With HSE06, we obtain for the (1 1 0) face of cubic indium nitride (10.6 Å thick film) a conduction band minimum below the vacuum level of 4.73 eV. In the lab, InN (P63mc) shows an electron affinity of 5.7 eV.

Calculations on the (0 1 0) face of Al2Ga3P5 (Cm) (3.8 Å thick film) with PBE+D4 yield a conduction band minimum below the vacuum level of 3.78 eV.

Calculations on a sheet of chromium silicon telluride (R-3) (2-layer stack) with r2SCAN+rVV10 yield a conduction band minimum below the vacuum level of 4.47 eV.

With HSEsol, we obtain for the (11-20) face of BeNaAs (P63/mmc) (7.6 Å thick film) a conduction band minimum below the vacuum level of 2.77 eV.